compound & space group & case & functional & result \\
\hline
Ca4Zn3Cu3Al2 & Pm & - & PET-MAD-S 1.6 (machine-learned potential) & volume per atom 19 A^3/atom \\
TaVB4 & P6/mmm & (11-20) surface plane, 6.1 Å thin film & HSE12s & electron work function 5.1 eV \\